Crystal	Space group	Method	Result
MnIn₂Cl₄	No. 55	HSE06	computed band gap E_g 1.92 eV
Ba₂N₂Te	No. 12	r²SCAN+rVV10 shifted to the HSE06 gap	computed blueshift of the absorption onset from the bandgap 0.23 eV; lowest photon energy with direct absorption coefficient α_dir ≥ 10 μm⁻¹ 1.51 eV; direct optical absorption coefficient α at λ = 589 nm 34 per μm; η_max of an ideal 0.5 μm thick solar cell (direct transitions only) 26.0 %